Calculated properties

We ran r2SCAN on r2SCAN+rVV10 geometries on a free-standing (001) film of 6 cation layers cut from polar orthorhombic (Pca21) HfO2 (polar axis c, 1×2 cell, with 2 × (OH⁻ added on the positive face and H⁺ added on the negative face), doped with 2 Sm for Hf and 1 O vacancy per 52 Å² cell, dopants in the outermost cation layer at the polarization's positive face) (remark: not checked against measurements; includes a lasting rearrangement of the host) and found that its solution energy (taking up bixbyite Sm2O3 and giving off monoclinic HfO2) is -0.533 eV per Sm.